Simulation summary

NaCrTiO4 (P21/c) by r2SCAN => formation energy -2.8 eV per atom
La2Te2S (Cmc2_1, no. 36) by HSE06 => calculated band gap Eg 1.9 eV
AgCd2GaTe4 (I-42m, no. 121) by r²SCAN+rVV10 => atomic volume 32 Å³ per atom
Sn2TeI2 (Pnma, no. 62) by r²SCAN+rVV10 => atomic volume 38 Å³ per atom
BN (P63mc), (10-10) surface by r²SCAN+rVV10 => ionisation energy 5.8 eV
LiBiF6 (P-1, no. 2) by HSE06+D3 => calculated band gap including spin-orbit coupling 4.12 eV, calculated density 5.35 g/cm³, E_hull (compound itself excluded from the hull) 46 meV/atom
CaYFeNbO6 (P21) by r2SCAN => shear modulus G 65 GPa, tensile modulus 171 GPa
LaGdSiO5 (P2_1/c, no. 14) by r2SCAN => bulk modulus K 131 GPa
Mn5GeB2 (I4/mcm) by revTPSS => calculated band gap Eg 0.0 eV
Ti3Co2Au2 (I4/mmm, no. 139) by r2SCAN => calculated density 10.34 g/cm³, E_hull (compound itself excluded from the hull) 62 meV/atom, cohesive energy 4.72 eV per atom, density of states at the Fermi energy 0.43 per eV per atom
GaP4N7 (C2/c, no. 15) by r²SCAN+rVV10 => net magnetization 0.0 μB per atom
CsGa(SO4)2 (P-3) by r²SCAN+rVV10 => net magnetization 0.0 μB per atom
rutile SnO2, (100)-oriented surface by r²SCAN+rVV10 => E_surf 1.7 J/m²
Zn8I2O15 (P-31m, no. 162), (0001)-oriented surface by r2SCAN => ionisation energy 7.6 eV
Sc6Nb2C7 (Fm-3m, no. 225) by r2SCAN => shear modulus G 131 GPa, tensile modulus 316 GPa
CsLi2Ba2Pt2 (I4/mmm, no. 139) by r²SCAN+rVV10 => formation energy -0.4 eV per atom